DFT-PBEsol run on CdPd5 (P4/mmm, tetragonal) finished: V/N = 15 Å³/atom